optB86b-vdW on r2SCAN geometries predicts that Ir migration by the vacancy mechanism in IrO2 [P42/mnm] (self-diffusion) (remark: not checked against measurements; a lower path may be missing; activation energies built on it missed their lab check) has an E_m (3D) of 4.52 eV.

r²SCAN gives migration of the Hf interstitial in zinc-blende SiGe [F-43m] (an ordered alloy, path: the lowest for long-range travel, charge +1) (remark: a change of spin could lower the barrier; not checked against measurements) an activation energy for migration of 2.14 eV, a migration volume (positive if pressure raises the barrier) of 11.9 Å3, a biaxial strain sensitivity of the activation energy for migration, (001) plane, tension positive of -81 meV/%, a minimum strain derivative of the migration barrier over orientations, uniaxial stress along [110] (tensile strain positive) of -66 meV/% and a highest change in migration barrier per unit tensile strain over all orientations, uniaxial stress along [110] of -12 meV/%.

optB86b-vdW on r2SCAN geometries predicts that Pt diffusion via vacancies in HfN [Fm-3m] (occupying the Hf lattice site, associated with a missing Hf atom) (remark: not checked against measurements; activation energies built on it missed their lab check) has an E_m (3D) of 3.53 eV and a maximum saddle-point energy of the dopant-moving jumps, with the lowest dopant–vacancy pair as zero of 3.53 eV.

r²SCAN gives diffusion of the W_Au-V_Au complex in fcc Au (path: the lowest for long-range travel) an activation energy for migration of 1.47 eV.

r²SCAN gives Cr migration by the vacancy mechanism in Mo [Im-3m] (path: the lowest for long-range travel, on Mo's site, paired with a vacancy of Mo) an activation energy for migration of 1.35 eV.

RPBE on r2SCAN geometries gives Co diffusion via vacancies in Ti₃SiC₂ [P6₃/mmc] (occupying the Si lattice site, associated with a missing Si atom) (remark: not checked against measurements; a lower path may be missing; activation energies built on it missed their lab check) a migration energy in the (001) plane of 0.80 eV and a maximum saddle-point energy of the dopant-moving jumps, with the lowest dopant–vacancy pair as zero of 0.56 eV.

RPBE gives the Si adatom on Si-terminated fluorite NiSi2(111) (bulk-truncated surface, most stable termination) (remark: the same calculation in r2SCAN missed its lab check on pure metals' adatoms; this ideal face wouldn't be stable in equilibrium) a hopping barrier of 1.04 eV.

r²SCAN predicts that diffusion of the Ta_Zr-V_Zr complex in monoclinic ZrO₂ [P2₁/c] (path: the lowest for long-range travel along one line, charge -3) (remark: not checked against measurements) has an activation energy for migration of 3.26 eV.

r²SCAN predicts that diffusion of the Si_C-V_C complex in diamond (C) (path: the lowest for long-range travel, charge -2) has an activation energy for migration of 7.80 eV.

r²SCAN predicts that Cl migration by the interstitial mechanism in rutile GeO2 [P42/mnm] (path: the lowest for long-range travel along one line, charge +1) (remark: not checked against measurements) has an activation energy for migration of 0.75 eV.

r²SCAN gives W migration by the vacancy mechanism in Nb4N3 [I4/mmm] (on Nb's site, paired with a vacancy of Nb) (remark: not checked against measurements; activation energies built on it missed their lab check) a migration energy in the (001) plane of 3.78 eV, an upper-bound activation energy for migration in three dimensions of 4.66 eV and a maximum saddle-point energy of the dopant-moving jumps, with the lowest dopant–vacancy pair as zero of 3.78 eV.

RPBE predicts that diffusion of the Cr_Ti-V_Ti complex in C54 TiSi₂ (path: the lowest for long-range travel along one line) (remark: not checked against measurements) has an activation energy for migration of 3.73 eV.

optB86b-vdW on r2SCAN geometries predicts that Ru diffusion via vacancies in Os [P6₃/mmc] (occupying the Os lattice site, associated with a missing Os atom) (remark: not checked against measurements) has a migration energy in the (001) plane of 3.09 eV, an upper-bound activation energy for migration in three dimensions of 3.23 eV, a maximum saddle-point energy of the dopant-moving jumps, with the lowest dopant–vacancy pair as zero of 2.83 eV and a solute–vacancy binding energy (positive = attractive) of 0.04 eV.

RPBE predicts that a self-adatom on bcc W(310) (extended 156-site supercell, bulk-truncated surface) (remark: the same calculation in r2SCAN missed its lab check) has a migration barrier along [001] of 1.90 eV and an activation energy for migration across [001] of 2.77 eV.

PBEsol predicts that migration of the Al interstitial in zinc-blende GaP [F-43m] (path: the lowest for long-range travel, charge +3) (remark: not checked against measurements) has an activation energy for migration of 1.07 eV, a migration volume (positive if pressure raises the barrier) of 1.3 Å3, a biaxial strain sensitivity of the activation energy for migration, (001) plane, tension positive of -7 meV/%, a minimum strain derivative of the migration barrier over orientations, uniaxial stress along [110] (tensile strain positive) of -11 meV/% and a highest change in migration barrier per unit tensile strain over all orientations, uniaxial stress along [110] of 4 meV/%.

RPBE predicts that diffusion of the Ti_Rh-V_Rh complex in face-centered cubic Rh (path: the lowest for long-range travel) has an activation energy for migration of 1.68 eV.